Calculated properties

BEEF-vdW run on SiY3, thin (010)-oriented layer, ~14 Å thick, outermost Y replaced by Lu finished: work function = 3.3 eV
HSE06 run on V3Mo3Sb2 in R32, (10-10) surface, 8.1 Å film finished: work function = 4.0 eV
HSE06 run on C2InSbV4(11-20) surface in P-6m2, film thickness 4.6 Å finished: work function = 4.2 eV
PBEsol run on Lu2Pt(010) surface in Pnma, film thickness 9.2 Å finished: work function = 3.4 eV
r²SCAN run on OZn2Zr3(001) surface in P4132, film thickness 3.6 Å finished: work function = 3.3 eV
r2SCAN+rVV10 run on Mg4Rh3Cu in I4/mmm, (100) surface, 4.4 Å film finished: work function = 3.9 eV
r2SCAN+SOC run on SrMg2PtGa in I4mm, (100) surface, 6.6 Å film finished: work function = 3.4 eV
r²SCAN run on RhV4(001) surface in C2/m, film thickness 13.1 Å finished: work function = 3.9 eV
LDA run on C3Mo2Sc2(001) surface in C2/m, film thickness 5.2 Å finished: work function = 4.2 eV
PBEsol run on GeRu2Ta(100) surface in I4/mmm, film thickness 8.3 Å finished: work function = 4.6 eV
PBEsol run on Ag2Sn(100) surface in I4/mmm, film thickness 9.1 Å finished: work function = 4.2 eV
r²SCAN run on AlSc2Zn(110) surface in P4/mmm, film thickness 7.0 Å finished: work function = 4.0 eV
r²SCAN run on Cu2SnSr(11-20) surface in R-3m, film thickness 6.7 Å finished: work function = 3.9 eV
r2SCAN+D3(BJ)-ATM run on PdRh2Si2(100) surface in P4/mbm, film thickness 13.8 Å finished: work function = 4.8 eV
rVV10 run on CuNiTe, thin (001)-oriented layer, ~12 Å thick, indexed on the ordered crystal's axes, outermost Cu replaced by Ag finished: work function = 4.4 eV
HSE06 run on C5Nb4V, thin (110)-oriented layer, ~9 Å slab cut parallel to {321} of the cubic parent structure, with Ta occupying the outermost Nb sites finished: work function = 3.6 eV